First-principles data

According to rVV10, C36H30Se6 (space group P-1, triclinic) has an energy of formation of 0.01 eV/atom.